{"formula": "Fe2MnNi", "sg": "I4/mmm", "case": "(100) face, 6.9 Å film", "xc": "PBEsol", "remark": "doubtful", "density of states within about 0.2 eV of the Fermi level [states/eV per atom]": 1.138, "spin polarisation near the Fermi level [%]": -30.62, "largest spin moment on one atom [μB]": 3.193}
{"formula": "AsTe2", "sg": "P-3m1", "xc": "HISS", "remark": "doubtful", "mean Fermi velocity [10⁵ m/s]": 10.71}
{"formula": "AuBi3Cu5Sn3", "sg": "P3m1", "case": "neutral Au-on-Cu antisite (Au(Cu)) (site 1 of 5), 36-atom cell", "xc": "r2SCAN", "density of states within about 0.4 eV of the Fermi level [states/eV per atom]": 0.381}
{"formula": "Fe3Ga2", "sg": "R-3m", "case": "(11-20) surface, 4.0 Å film", "xc": "PBEsol", "net magnetic moment [μB per atom]": 1.44}
{"formula": "AlAsSeZn", "sg": "R3m", "case": "(11-20) face, 8.0 Å film", "xc": "MACE-MPA-0 (machine-learned potential)", "surface energy [J/m²]": 0.49}
{"formula": "HfSi2Ta2", "sg": "P4/mbm", "case": "neutral vacant Hf site (Vac(Hf)), 30-atom cell, from the pure elements", "xc": "SevenNet-0 (machine-learned potential)", "formation energy [eV]": 3.14}
{"formula": "SrAuBi2", "sg": "P4/nmm", "case": "(100) surface, 4.7 Å film", "xc": "r2SCAN", "surface energy [J/m²]": 0.41}
{"formula": "Ag3IrSc4", "sg": "R-3m", "xc": "PBEsol", "density of states within about 0.4 eV of the Fermi level [states/eV per atom]": 0.776}
{"formula": "CNNb2", "sg": "Cmc2_1", "case": "(110) face, 12.4 Å film", "xc": "PBEsol", "work function [eV]": 3.03}
{"formula": "MgLa2Pt2Al3", "sg": "Cm", "xc": "MS0", "remark": "doubtful: it includes the strain energy of another functional's geometry", "formation energy [eV per atom]": -0.93}
{"formula": "SrGeF6", "sg": "Immm", "xc": "SevenNet-0 (machine-learned potential)", "volume [Å³ per atom]": 19.1}
{"formula": "Ga4NP3", "sg": "R3m", "case": "Si dopant on a P site (Si(P)) (site 2 of 3), 1 in 12", "xc": "PBEsol", "remark": "doubtful: the moment doesn't fit the electron count, so bands are partly filled on this k-mesh", "net spin moment of the cell [μB]": 0.688, "largest spin moment on one atom [μB]": 0.099}